Computed values

With r2SCAN meta-GGA, we obtain for Al7P6Sb in Cm (+0.75% [010] uniaxial strain) an average volume per atom of 21.7 Å3/atom.